{"compound": "CuHgInTe3", "space_group": "Cm", "system": "neutral Cu interstitial, 36-atom cell", "method": "r²SCAN", "calculated gap between filled and empty levels [eV]": 0.000}